Calculated properties

the gas-phase dissociative ionization e⁻ + RhMeCl2 → RhCl2⁺ + CH3 + 2 e⁻ / PBE0-D3(BJ)//ωB97X-D3(BJ) (remark: not checked against measurements; a ground state's spin is unsure) / minimum energy thermochemically required for the reaction at 0 K: 11.94 eV
gas-phase dissociative ionization e⁻ + Ti(NMe2)3 → Ti(NMe2)2⁺ + NMe2 + 2 e⁻ / ωB97M-V//ωB97X-D3(BJ) (remark: not checked against measurements) / minimum energy thermochemically required for the reaction at 0 K: 9.27 eV
gas-phase DEA channel Ag(N2) + e⁻ → Ag⁻ + N2 / PBE0-D3(BJ)//ωB97X-D3(BJ) (remark: not checked against measurements) / minimum energy thermochemically required for the reaction at 0 K: -1.10 eV
the gas-phase dissociative electron attachment e⁻ + GeFBr → GeF⁻ + Br / B2GP-PLYP-D3(BJ)//ωB97X-D3(BJ) (remark: not checked against measurements) / minimum energy thermochemically required for the reaction at 0 K: 2.68 eV
gas-phase electron-impact dissociative ionization e + FeOBr2 → FeBr2⁺ + O + 2e / CCSD(T)//ωB97X-D3(BJ) (remark: not checked against measurements; some of this molecule's thresholds have a large triples correction) / minimum energy thermochemically required for the reaction at 0 K: 12.24 eV
gas-phase DEA channel Se(SH) + e⁻ → Se⁻ + SH / B2GP-PLYP-D3(BJ)//ωB97X-D3(BJ) (remark: not checked against measurements) / minimum energy thermochemically required for the reaction at 0 K: 0.70 eV
gas-phase ion-pair formation e⁻ + Pd(allyl)(OH) → Pd(OH)⁻ + allyl⁺ + e⁻ / r2SCAN-D4//ωB97X-D3(BJ) (remark: not checked against measurements) / minimum energy thermochemically required for the reaction at 0 K: 9.83 eV
gas-phase ion-pair formation e⁻ + Zr(MeCp)2Me → Zr(MeCp)Me⁺ + MeCp⁻ + e⁻ / r2SCAN-D4//ωB97X-D3(BJ) (remark: not checked against measurements) / minimum energy thermochemically required for the reaction at 0 K: 8.55 eV
F-loss channel forming CH3CF⁻ in DEA to gaseous CH3CF2, parent molecule: 1,1-difluoroethyl radical / B2GP-PLYP-D3(BJ)//ωB97X-D3(BJ) (remark: not checked against measurements) / minimum energy thermochemically required for the reaction at 0 K: 4.41 eV
gas-phase ion-pair formation e⁻ + SiF(OMe)2 → Si(OMe)2⁺ + F⁻ + e⁻ / PBE0-D3(BJ)//ωB97X-D3(BJ) (remark: not checked against measurements) / minimum energy thermochemically required for the reaction at 0 K: 9.73 eV
the gas-phase dissociative electron attachment e⁻ + Ir(CO)(N2) → Ir(CO)⁻ + N2 / CCSD(T)//ωB97X-D3(BJ) (remark: not checked against measurements; includes a large, rough spin-orbit shift) / minimum energy thermochemically required for the reaction at 0 K: -0.40 eV
gas-phase dissociative ionization e⁻ + CH3C≡CH → CH2C≡CH⁺ + H + 2 e⁻, parent molecule: propyne / CCSD(T)//ωB97X-D3(BJ) / minimum energy thermochemically required for the reaction at 0 K: 12.55 eV
the gas-phase dissociative electron attachment e⁻ + SnMe → Sn⁻ + CH3 / PBE0-D3(BJ)//ωB97X-D3(BJ) (remark: not checked against measurements) / minimum energy thermochemically required for the reaction at 0 K: 0.98 eV
gas-phase ion-pair formation e⁻ + HCOOMe → CH2OCHO⁺ + H⁻ + e⁻, parent molecule: methyl formate / B2GP-PLYP-D3(BJ)//ωB97X-D3(BJ) (remark: not checked against measurements) / minimum energy thermochemically required for the reaction at 0 K: 11.41 eV
the gas-phase dissociative ionization e⁻ + CFBr2I → CBr2I⁺ + F + 2 e⁻ / B2GP-PLYP-D3(BJ)//ωB97X-D3(BJ) (remark: this method's mean absolute error is over its lab check's limit) / minimum energy thermochemically required for the reaction at 0 K: 11.85 eV
the gas-phase ion-pair formation e⁻ + FeCpH → FeH⁺ + Cp⁻ + e⁻ / ωB97M-V//ωB97X-D3(BJ) (remark: not checked against measurements) / minimum energy thermochemically required for the reaction at 0 K: 9.39 eV